crystal	symmetry	system	functional	remark	result
bond scission in SiF2I* yielding SiFI* + F* on hexagonal MoSi2(10-11) terminated by Si atoms	-	-	RPBE//rev-vdW-DF2	not checked against measurements; the surface itself rearranges	reaction energy for separately adsorbed reactants and products 0.02 eV
4H-carborundum	-	Er atom occupying a Si lattice site, 1×10²⁰ cm⁻³ defects of charge -1 on quasi-cubic Si sites of the 4H lattice, mean over crystal directions, ignoring scattering by free carriers	r2SCAN + T-matrix and Boltzmann transport	this method missed its lab check on dopants that give free carriers	κL (300 K, defect mass perturbation only) 147 W/mK
180° domain wall on the (010) plane of Pca2_1 Hf0.917Y0.042Nb0.042O2	-	tetragonal distortion of equal sign in both domains, polar layers at the same height, 1 random configuration, cell size 216 sites	r2SCAN+rVV10	-	single-domain lattice constant a 5.238 Å; lattice constant b (of a single domain) 5.028 Å; cell length c (monodomain) 5.052 Å
brookite cell of 8 TiO2 units with silicon on 1 of its titanium sites	-	relaxed to zero stress	DFT (LDA)	the same calculation in r2SCAN+rVV10 missed its lab check; these methods wrongly put other TiO2 phases below rutile; the brookite cell's phonons weren't tested	energy with the rutile phase taken as zero -34.4 meV per formula unit
gaseous HfI4⁺	-	doublet, cation of: hafnium tetraiodide	ωB97X-D3(BJ)	-	Hirshfeld charge on Hf 0.49 e; lowest net atomic charge on I from Hirshfeld population analysis 0.04 e; maximum Hirshfeld atomic charge q_max(I) 0.21 e; Hirshfeld spin population on the Hf atom -0.01; lowest integrated spin density on a single I atom (Hirshfeld partitioning) 0.01; most positive spin population of an individual iodine atom from Hirshfeld analysis 0.50
Cl at the Σ13 (510) symmetric tilt grain boundary about [001] in bcc Mo	-	areal solute density 1/0.76 nm⁻²	DFT (r2SCAN)	only its sign was checked against measurements	Rice-Wang change in work of separation per solute atom, solute at its most stable site on either fracture surface (negative if embrittling) -4.04 eV; areal change in separation energy caused by the solute, for the most favorable site on either fracture surface -0.85 J m-2
amorphous InGaZnO4	-	O atom (bonded to 2 Ga and 1 Zn at 1.85 to 1.93 Å), defect-free, quenched sample 4	HSE06 on r2SCAN geometries	such values missed their lab check; a learned potential made the glass	oxygen-17 quadrupolar coupling C_Q 3.28 MHz
amorphous oxide with a metal composition of In:Ga:Zn = 4:1:1	-	O atom (bonded to 2 In and 2 Ga; 3.95 Å from the defect) at an O vacancy (charge +2; the missing O was bonded to 3 In and 1 Ga; nearest metals In at 2.2 Å, Ga at 2.2 Å, In at 2.4 Å, In at 2.7 Å and Zn at 3.0 Å)	DFT (r2SCAN)	not checked against measurements; a learned potential made the glass; includes a lasting rearrangement of the glass; without the cell's charged background, about 0.2 eV higher per unit of positive charge; with the core hole its sign may differ	initial-state O 1s core-level binding energy shift relative to the O average in the defect-free film 0.70 eV; defect-induced initial-state shift in the O 1s binding energy of the same atom 0.35 eV
amorphous oxide with a metal composition of In:Ga:Zn = 2:3:1	-	In atom (bonded to 6 O; 2.45 Å from the defect) at interstitial H (charge +1; as a hydroxyl; nearest metals Ga at 2.4 Å, In at 2.4 Å, Zn at 2.5 Å, Ga at 2.6 Å and Ga at 2.9 Å)	DFT (r2SCAN)	such values missed their lab check, which had only other elements; a learned potential made the glass	indium-115 quadrupolar coupling C_Q -176 MHz; electric field gradient asymmetry parameter 0.27
dissociation of adsorbed C2H5 into adsorbed CH3 and adsorbed CH2 on the Ru/Si-terminated (110) surface of CsCl-type RuSi	-	-	optB88-vdW//rev-vdW-DF2	the same calculation in rev-vdW-DF2 missed its lab check	activation energy (Ea) relative to the adsorbed reactant state 1.94 eV
amorphous In-Ga-O with In:Ga = 1:5	-	Ga atom (neighbours O at 1.83, 1.84, 1.88 and 1.91 Å; nearest metal Ga at 2.83 Å; 2.77 Å from the defect) at interstitial H (charge +1; as a hydroxyl; nearest metals Ga at 2.4 Å, Ga at 2.5 Å, In at 2.5 Å, Ga at 2.8 Å and Ga at 2.9 Å)	DFT (r2SCAN)	not checked against measurements; a learned potential made the glass; without the cell's charged background, about 0.2 eV higher per unit of positive charge; with the core hole its sign may differ	initial-state Ga 1s core-level binding energy shift relative to the Ga average in the defect-free film 0.07 eV; defect-induced initial-state shift in the Ga 1s binding energy of the same atom 0.47 eV
gas-phase ligand exchange CuCl + Al(N(CH3)2)3 → Cu(N(CH3)2) + Al(N(CH3)2)2Cl	-	-	collision-limit rate theory on r2SCAN-D4//ωB97X-D3(BJ)	not checked against measurements; no saddle was found, and the real rate may be far lower; the pair may be trapped as a complex	decadic logarithm of an upper limit on the reaction rate constant in cm³ per molecule per second at 100 °C in the high-pressure limit -14.1; decadic logarithm of an upper limit on the reaction rate constant in cm³ per molecule per second at 200 °C in the high-pressure limit -12.7; decadic logarithm of an upper limit on the reaction rate constant in cm³ per molecule per second at 300 °C in the high-pressure limit -11.8; decadic logarithm of an upper limit on the reaction rate constant in cm³ per molecule per second at 400 °C in the high-pressure limit -11.1
solid C3H6Cl6Ge3 (SMILES [Cl][Ge]1([Cl])[CH2][Ge]([Cl])([Cl])[CH2][Ge]([Cl])([Cl])[CH2]1)	-	molecular crystal, SG P-1, 2 f.u./primitive cell, hypothetical packing modeled on the Si analog	r2SCAN-D4//rev-vdW-DF2	the same calculation in rev-vdW-DF2 missed its lab check on differences between like compounds; melting and decomposition are ignored	log₁₀[p_vap(25 °C)/Pa] -0.7; log₁₀[p_vap(75 °C)/Pa] 1.8; log₁₀[p_vap(125 °C)/Pa] 3.6; log₁₀[p_vap(175 °C)/Pa] 5.0; solid–vapour equilibrium temperature at 1 Torr 357 K
aqueous half-reaction [MoOCl(OH)3(H2O)]⁻ + H⁺ + e⁻ ⇌ [MoCl(OH)4(H2O)]⁻	-	-	ωB97M-V/SMD//B3LYP-D4 with 12 explicit outer waters	the method's mean absolute error on like measurements is 0.19 V	standard half-cell reduction potential versus SHE -0.12 V
cubic scandium trialuminide (Al3Sc)	Pm-3m	bound I–vacancy pair, with the vacancy on the Sc site,, 3 Sc and 9 Al around I, one Al hop giving V_Al + Al_Sc, vacancy E_f included, I uptake from HI with H2 evolution, removed Sc relative to its elemental phase	RPBE on rescaled r2SCAN geometries	not checked against measurements	solution energy without ZPE correction 5.27 eV; solution energy with zero-point vibrational energy (ZPVE) evaluated at the r2SCAN level 5.28 eV
CH3CCH* → CH2CCH* + H* on the Si-terminated CoSi2(111) surface	-	-	rev-vdW-DF2	this method missed its lab check	activation energy (Ea) relative to the adsorbed reactant state 1.46 eV; saddle-point energy with respect to the gaseous reactant -0.90 eV